MnRbCl$_{2}$F [R3m] by r²SCAN+rVV10 -> total magnetic moment per atom 0.00 μ_B/atom
CeTl$_{2}$NaI$_{6}$ [Fm-3m] by r²SCAN+U (remark: the magnetic order is undecided) -> total magnetic moment per atom 0.10 μ_B/atom
CsZnSb [P4/nmm] by DFT-PBE -> total magnetic moment per atom 0.00 μ_B/atom
NiV [P4/mmm] by DFT-PBE -> total magnetic moment per atom 0.00 μ_B/atom
CrMnKSe$_{2}$ [I-4m2] by DFT-r2SCAN -> total magnetic moment per atom 0.00 μ_B/atom
Al$_{4}$Ni$_{2}$MgSc [Amm2] by DFT-r2SCAN -> total magnetic moment per atom 0.00 μ_B/atom
CrCoO$_{3}$ [R-3] by r²SCAN+U -> total magnetic moment per atom 0.00 μ_B/atom
CuZrSiAs [P4/nmm] by DFT-PBEsol -> total magnetic moment per atom 0.00 μ_B/atom
CdB$_{2}$O$_{4}$ [I-4] by DFT-r2SCAN -> total magnetic moment per atom 0.00 μ_B/atom
FeSr$_{2}$GeO$_{5}$ [Cc] by r²SCAN+U -> total magnetic moment per atom 0.00 μ_B/atom
K$_{2}$GeSe$_{3}$ [P-1] by r²SCAN+rVV10 -> total magnetic moment per atom 0.00 μ_B/atom
AgCsCl$_{3}$ [I4/mmm] by r²SCANh -> total magnetic moment per atom 0.00 μ_B/atom